Calculated properties

LaYS2 (P4/mmm) | r²SCAN | resistivity–mean free path product in the basal plane 10.87 10⁻¹⁶ Ω m² | c-axis resistivity scaling figure of merit (ρ_0λ) 10.47 10⁻¹⁶ Ω m²
TiSb2 (I4/mmm) | r²SCAN | resistivity–mean free path product in the basal plane 11.56 10⁻¹⁶ Ω m² | c-axis resistivity scaling figure of merit (ρ_0λ) 11.43 10⁻¹⁶ Ω m²
Au (Fm-3m), +1.5% uniaxial strain along [111], other dimensions held | r2SCAN+D4 | resistivity–mean free path product in the basal plane 8.460 10⁻¹⁶ Ω m² | c-axis resistivity scaling figure of merit (ρ_0λ) 8.539 10⁻¹⁶ Ω m² | strain-induced change in total energy 1.586 meV/atom | uniaxial normal stress (compression negative) 2.268 GPa
AlRh (I4_1/amd), on the lattice of AlCu | GGA-PBEsol | resistivity–mean free path product in the basal plane 9.019 10⁻¹⁶ Ω m²
Mg2ZrTi (P4mm) | r²SCAN | resistivity–mean free path product in the basal plane 14.93 10⁻¹⁶ Ω m² | c-axis resistivity scaling figure of merit (ρ_0λ) 41.25 10⁻¹⁶ Ω m²
TaV2 (I4/mmm), on the lattice of ZrV2 | GGA-PBEsol | resistivity–mean free path product in the basal plane 4.845 10⁻¹⁶ Ω m² | c-axis resistivity scaling figure of merit (ρ_0λ) 9.683 10⁻¹⁶ Ω m²
ZrRuAuZn (I-4m2) | r²SCAN | resistivity–mean free path product in the basal plane 35.93 10⁻¹⁶ Ω m² | c-axis resistivity scaling figure of merit (ρ_0λ) 6.198 10⁻¹⁶ Ω m²
fluorite-type CoSi2, +2% biaxial strain in the (111) plane, other dimensions held | r2SCAN+rVV10 | resistivity–mean free path product in the basal plane 9.549 10⁻¹⁶ Ω m² | c-axis resistivity scaling figure of merit (ρ_0λ) 9.477 10⁻¹⁶ Ω m² | strain-induced change in total energy 14.03 meV/atom | half-trace of the in-plane stress tensor (compression negative) 8.598 GPa
MgCuZn2 (I4/mmm) | r²SCAN | resistivity–mean free path product in the basal plane 9.592 10⁻¹⁶ Ω m² | c-axis resistivity scaling figure of merit (ρ_0λ) 12.11 10⁻¹⁶ Ω m²
LaTiN2 (P4/mmm), on the lattice of LaMoN2 | r²SCAN | resistivity–mean free path product in the basal plane 36.20 10⁻¹⁶ Ω m² | c-axis resistivity scaling figure of merit (ρ_0λ) 12.47 10⁻¹⁶ Ω m²
ScZr2Al (I4/mmm) | r²SCAN | resistivity–mean free path product in the basal plane 8.002 10⁻¹⁶ Ω m² | c-axis resistivity scaling figure of merit (ρ_0λ) 19.74 10⁻¹⁶ Ω m²
TiPtPd2 (P4/mmm), on the lattice of HfPtPd2 | r²SCAN | resistivity–mean free path product in the basal plane 34.74 10⁻¹⁶ Ω m² | c-axis resistivity scaling figure of merit (ρ_0λ) 43.44 10⁻¹⁶ Ω m²
SrCuGe (P-6m2) | r²SCAN | resistivity–mean free path product in the basal plane 11.28 10⁻¹⁶ Ω m²
YHfN2 (R-3m) | r²SCAN | resistivity–mean free path product in the basal plane 12.49 10⁻¹⁶ Ω m² | c-axis resistivity scaling figure of merit (ρ_0λ) 10.81 10⁻¹⁶ Ω m²
YZn3Al2 (P6/mmm) | GGA-PBEsol | resistivity–mean free path product in the basal plane 11.80 10⁻¹⁶ Ω m² | c-axis resistivity scaling figure of merit (ρ_0λ) 11.56 10⁻¹⁶ Ω m² | VRH Poisson's ratio 0.265 | longitudinal sound velocity v_l (polycrystalline) 5.116 km/s | polycrystalline shear wave velocity 2.893 km/s | θ_D from elastic constants 372.2 K
rock-salt HfN (Fm-3m), +2% biaxial strain in the (111) plane, other dimensions held | GGA-PBEsol | resistivity–mean free path product in the basal plane 6.684 10⁻¹⁶ Ω m² | c-axis resistivity scaling figure of merit (ρ_0λ) 6.954 10⁻¹⁶ Ω m² | strain-induced change in total energy 17.84 meV/atom | half-trace of the in-plane stress tensor (compression negative) 11.93 GPa
Sr2AgAl (P4/mmm) | GGA-PBEsol | resistivity–mean free path product in the basal plane 15.36 10⁻¹⁶ Ω m² | c-axis resistivity scaling figure of merit (ρ_0λ) 15.40 10⁻¹⁶ Ω m² | VRH Poisson's ratio 0.278 | longitudinal sound velocity v_l (polycrystalline) 3.528 km/s | polycrystalline shear wave velocity 1.957 km/s | θ_D from elastic constants 211.5 K
MoCuZn2 (P4/mmm) | r²SCAN | resistivity–mean free path product in the basal plane 10.13 10⁻¹⁶ Ω m² | c-axis resistivity scaling figure of merit (ρ_0λ) 12.23 10⁻¹⁶ Ω m²
CaNiCuSi2 (I-4m2) | GGA-PBEsol | resistivity–mean free path product in the basal plane 10.13 10⁻¹⁶ Ω m² | c-axis resistivity scaling figure of merit (ρ_0λ) 9.759 10⁻¹⁶ Ω m² | VRH Poisson's ratio 0.277 | longitudinal sound velocity v_l (polycrystalline) 6.321 km/s | polycrystalline shear wave velocity 3.513 km/s | θ_D from elastic constants 469.1 K
HfZnAl2 (P4/mmm) | GGA-PBEsol | resistivity–mean free path product in the basal plane 14.68 10⁻¹⁶ Ω m² | c-axis resistivity scaling figure of merit (ρ_0λ) 13.11 10⁻¹⁶ Ω m²
Cu3Sb (I4/mmm) | r²SCAN | resistivity–mean free path product in the basal plane 8.159 10⁻¹⁶ Ω m² | c-axis resistivity scaling figure of merit (ρ_0λ) 8.192 10⁻¹⁶ Ω m²
HfZnNi (I4mm) | r2SCAN+rVV10 | resistivity–mean free path product in the basal plane 18.78 10⁻¹⁶ Ω m² | c-axis resistivity scaling figure of merit (ρ_0λ) 28.89 10⁻¹⁶ Ω m²
YHfIn2 (P4/mmm) | r²SCAN | resistivity–mean free path product in the basal plane 18.58 10⁻¹⁶ Ω m² | c-axis resistivity scaling figure of merit (ρ_0λ) 11.09 10⁻¹⁶ Ω m²
NiSi2 (Fm-3m), +2% biaxial strain in the (001) plane | GGA-PBEsol | resistivity–mean free path product in the basal plane 12.34 10⁻¹⁶ Ω m² | c-axis resistivity scaling figure of merit (ρ_0λ) 14.57 10⁻¹⁶ Ω m² | strain-induced change in total energy 4.682 meV/atom | half-trace of the in-plane stress tensor (compression negative) 2.744 GPa
Zr2TiAu (P4/mmm) | r²SCAN | resistivity–mean free path product in the basal plane 14.35 10⁻¹⁶ Ω m² | c-axis resistivity scaling figure of merit (ρ_0λ) 24.74 10⁻¹⁶ Ω m²
Ta2Ir (I4/mcm) | GGA-PBEsol | resistivity–mean free path product in the basal plane 15.04 10⁻¹⁶ Ω m² | c-axis resistivity scaling figure of merit (ρ_0λ) 12.36 10⁻¹⁶ Ω m² | VRH Poisson's ratio 0.352 | longitudinal sound velocity v_l (polycrystalline) 4.553 km/s | polycrystalline shear wave velocity 2.175 km/s | θ_D from elastic constants 282.8 K
MgSc2Cd (P4/mmm), on the lattice of MgSc2In | GGA-PBEsol | resistivity–mean free path product in the basal plane 12.50 10⁻¹⁶ Ω m² | c-axis resistivity scaling figure of merit (ρ_0λ) 11.92 10⁻¹⁶ Ω m²
BaPt2In (R-3m) | GGA-PBEsol | resistivity–mean free path product in the basal plane 12.68 10⁻¹⁶ Ω m² | VRH Poisson's ratio 0.308 | longitudinal sound velocity v_l (polycrystalline) 3.062 km/s | polycrystalline shear wave velocity 1.613 km/s | θ_D from elastic constants 183.3 K
bcc Mo, +0.8% biaxial strain in the (111) plane | GGA-PBEsol | resistivity–mean free path product in the basal plane 5.928 10⁻¹⁶ Ω m² | c-axis resistivity scaling figure of merit (ρ_0λ) 5.953 10⁻¹⁶ Ω m² | strain-induced change in total energy 2.852 meV/atom | half-trace of the in-plane stress tensor (compression negative) 3.549 GPa
AuNi2Zn (I-4m2) | r²SCAN | resistivity–mean free path product in the basal plane 10.68 10⁻¹⁶ Ω m² | c-axis resistivity scaling figure of merit (ρ_0λ) 7.735 10⁻¹⁶ Ω m²
hcp Zn (P6_3/mmc), started as hcp | optB88-vdW | resistivity–mean free path product in the basal plane 10.02 10⁻¹⁶ Ω m² | c-axis resistivity scaling figure of merit (ρ_0λ) 7.758 10⁻¹⁶ Ω m²
CaAlSi (P4/nmm) | GGA-PBEsol | resistivity–mean free path product in the basal plane 11.47 10⁻¹⁶ Ω m² | c-axis resistivity scaling figure of merit (ρ_0λ) 19.43 10⁻¹⁶ Ω m² | VRH Poisson's ratio 0.229 | longitudinal sound velocity v_l (polycrystalline) 6.434 km/s | polycrystalline shear wave velocity 3.816 km/s | θ_D from elastic constants 459.7 K